* C on Ga's site with added H near the interface of Al2O3 on GaN(0001), in the GaN, 3.3 Å away from interface 1 with Al2O3, gallium face (0001): r2SCAN meta-GGA (remark: one site in one model; shallow levels aren't counted; the passivant doesn't stay bonded at the defect; includes a wider rearrangement of the stack) thermodynamically stable charge state for EF at the GaN valence band maximum 4 e, favored charge state under n-type-limit conditions, EF = EC of GaN 0.00 e
* O on N's site with added H near the interface of Si3N4 on the polar faces of GaN, 6.0 Å into the GaN from interface 2, the N face, (000-1), of GaN against Si3N4: HISS (remark: one site in one model; shallow levels aren't counted) thermodynamically stable charge state for EF at the GaN valence band maximum 2 e, favored charge state under n-type-limit conditions, EF = EC of GaN 0.00 e
* Ga vacancy near the SiO2/GaN(1-100) interface, 1.5 Å deep in GaN, measured from interface 2, 4-fold coordinated by N: HISS (remark: one site in one model; shallow levels aren't counted; the defect moves or rebonds away from this site) thermodynamically stable charge state for EF at the GaN valence band maximum 3 e, favored charge state under n-type-limit conditions, EF = EC of GaN -3 e
* Al vacancy near the interface of pseudomorphic Al0.25Ga0.75N on GaN(0001), 1.6 Å into Al0.25Ga0.75N from interface 1, Ga-face (0001) GaN against Al0.25Ga0.75N, site bonded to 4 N: r2SCAN meta-GGA (remark: one site in one model; shallow levels aren't counted; the defect moves or rebonds away from this site) thermodynamically stable charge state for EF at the GaN valence band maximum 3 e, favored charge state under n-type-limit conditions, EF = EC of GaN -3 e